| Compound | Case | Functional | Remark | Result |
|---|---|---|---|---|
| Ru(0001), with a quarter layer of O in hcp hollows (2×2) | surface Ru atom (bonded to H and 9 Ru, and to Se of the adsorbate; 1.1 Å below the adsorbate-free surface's top heavy atom) beside reacted H2Se (split into HSe (on Ru) and H (on Ru)), coverage 0.99 per nm² | r²SCAN+rVV10 | other products may be lower | bond distance R(Ru–H) 1.83 Å; min. Ru-Ru bond distance 2.61 Å; d_max(Ru–Ru) 2.76 Å; bond length between surface Ru and adsorbate Se 2.51 Å |
| bare, unpassivated (110) RuAl | surface Ru atom (bonded to 2 H, 6 Al and 4 Ru; 0.1 Å above the adsorbate-free surface's top heavy atom) beside intact adsorbed H2, coverage 1.00 per nm² | r²SCAN+rVV10 | partly dissociated, with a bond stretched by over 18% | bond distance R(Ru–H) 1.69 Å; smallest bonded Ru–Al distance 2.57 Å; max. Ru-Al bond distance 2.68 Å; min. Ru-Ru bond distance 3.00 Å; d_max(Ru–Ru) 3.05 Å |